orthorhombic PZT 50/50 (Pb2ZrTiO6) in Amm2, under biaxial strain of +0.75% in the (001) plane by SevenNet-0 (machine-learned potential) → strain energy per atom 0.532 meV atom⁻¹, direction-averaged in-plane stress σ_ip (positive for tension) 0.804 GPa
In3Ga5N8 in Pm, +1% biaxial strain in the (001) plane by MACE-MPA-0 (machine-learned potential) → strain energy per atom 2.122 meV atom⁻¹, direction-averaged in-plane stress σ_ip (positive for tension) 2.556 GPa
K3ClI2 in P-3m1, +1.2% biaxial strain in the (11-20) plane by DFT (r2SCAN) → strain energy per atom 0.849 meV atom⁻¹, direction-averaged in-plane stress σ_ip (positive for tension) 0.283 GPa
orthorhombic Ta3NbO10 in Pmm2, +1.5% biaxial strain parallel to (001), zero out-of-plane strain by PET-MAD-S 1.6 (machine-learned potential) → strain energy per atom 7.505 meV atom⁻¹, direction-averaged in-plane stress σ_ip (positive for tension) 6.275 GPa
monoclinic Ga5As4Sb in Cm, under uniaxial strain of +4.5% in the [010] direction, other dimensions fixed by DFT (PBEsol) → strain energy per atom 17.28 meV atom⁻¹, uniaxial tensile stress (negative in compression) 4.911 GPa
monoclinic AgCuF4 in P2_1/c, under +3.6% shear between [001] and [010] by PBEsol+D3 (remark: doubtful: it relaxed to a cell whose proportions differ from the given one's by over 8%) → strain energy per atom 2.442 meV atom⁻¹, tangential stress 1.893 GPa
hcp yttrium in P6_3/mmc, under biaxial strain of +2.4% in the (0001) plane by PET-OMat-S (machine-learned potential) → strain energy per atom 7.746 meV atom⁻¹, direction-averaged in-plane stress σ_ip (positive for tension) 1.620 GPa
monoclinic CoNiGeSi in P2_1, +3% biaxial strain parallel to (010), zero out-of-plane strain by MACE-MPA-0 (machine-learned potential) → strain energy per atom 21.90 meV atom⁻¹, direction-averaged in-plane stress σ_ip (positive for tension) 8.755 GPa
GeSi3 in Cmcm, +3% uniaxial strain along [001] by GFN1-xTB (tight binding) → strain energy per atom 6.847 meV atom⁻¹, uniaxial tensile stress (negative in compression) 3.174 GPa
Mo2SeS3, sheet, biaxial in-plane strain ε = +1.6% by PET-OMat-S+D3(BJ) (machine-learned potential) → strain energy per atom 6.785 meV atom⁻¹, mean normal membrane stress (tension positive) 2.293 N/m
cubic Sr2TiSnO6 in Fm-3m, under biaxial strain of -2% in the (001) plane by rigid-ion Morse (force field) → strain energy per atom 9.662 meV atom⁻¹, direction-averaged in-plane stress σ_ip (positive for tension) -6.315 GPa
monoclinic Cd4HgS2Te3 in Cm, under biaxial strain of -2% in the (100) plane by DFT (PBE) → strain energy per atom 5.338 meV atom⁻¹, direction-averaged in-plane stress σ_ip (positive for tension) -1.247 GPa
YAlO3 in R-3c, +2% biaxial strain in the (0001) plane, other dimensions held by DFT-LDA → strain energy per atom 13.36 meV atom⁻¹, direction-averaged in-plane stress σ_ip (positive for tension) 10.58 GPa
monoclinic TaW6 in C2/m, under biaxial strain of -3.6% in the (001) plane by GFN1-xTB (tight binding) → strain energy per atom 72.77 meV atom⁻¹, direction-averaged in-plane stress σ_ip (positive for tension) -19.46 GPa
otavite (cadmium carbonate), under biaxial strain of -3.6% in the (10-10) plane by PET-OMat-S (machine-learned potential) → strain energy per atom 12.33 meV atom⁻¹, direction-averaged in-plane stress σ_ip (positive for tension) -4.596 GPa
FeSi-type RhSn, under uniaxial strain of +1% in the [110] direction, other dimensions fixed by DFT (PBEsol) → strain energy per atom 1.144 meV atom⁻¹, uniaxial tensile stress (negative in compression) 2.006 GPa